- aluminum nitride, B atom occupying an Al lattice site paired with a Li atom occupying an Al lattice site, charge 0, spin 1, about C1 symmetry, nucleus: Al with 4 N at 1.87 to 1.91 Å, 4.73 Å from the atom with the most spin: HSE06 hybrid DFT (remark: the isotropic part lacks core polarization) isotropic ²⁷Al hyperfine coupling a -12.9 MHz, axial ²⁷Al hyperfine coupling b (A∥ = a + 2b) 0.53 MHz